DFT results

r2SCAN's bands fitted to HSE06's (with spin-orbit coupling) predicts that Ag2Al2TeS3 in C2 has a band gap of the bands used, in HSE06 with spin-orbit coupling of 2.52 eV.